Computed values

Formula & Space group & Case & Method & Remark & Calculated band gap [eV] \\
\hline
monoclinic Li$_6$TaNbO$_8$ & Pm, monoclinic & - & DD-PBE0 & - & 8.32 \\
monoclinic Ir$_2$O$_2$F$_3$ & C2/c, monoclinic & (001)-oriented surface, 13.6 Å thick film & HSE06 & - & 0.00 \\
hexagonal Ti$_2$CSb & P6$_3$/mmc, hexagonal & (11-20)-oriented surface, 8.0 Å thick film & HSE06 & - & 0.00 \\
orthorhombic Mg$_4$La$_2$PtAg & Amm2, orthorhombic & (010)-oriented surface, 6.6 Å thick film & HSE06 & - & 0.00 \\
orthorhombic Y$_6$Ru$_5$Ag & Immm, orthorhombic & (001)-oriented surface, 14.3 Å thick film & TASK & - & 0.00 \\
In2Te & C2/m & (001) surface, 18.5 Å film & HSE06 & - & 0.00 \\
monoclinic In$_5$Sn$_2$Bi$_4$ & P2/m, monoclinic & - & WC & - & 0.00 \\
Sc$_4$Co$_2$Au & - & (0001) film, film thickness ~14 Å, plane indexed on the ordered lattice & PBEsol & - & 0.00 \\
MgHfZrAg & - & (110) film, thickness t ≈ 9 Å & HSE06 & - & 0.00 \\
Hf2VN3 & P-3m1 & (10-10) surface, 8.1 Å film & HSE06 & doubtful & 0.00 \\
Sr2Ni4GeSi & P-3m1 & (10-10) surface, 3.5 Å film & HSE06 & - & 0.00 \\
tetragonal Ti$_2$Ni & I4/mcm, tetragonal & (101)-oriented surface, 13.2 Å thick film & HSEsol & - & 0.00 \\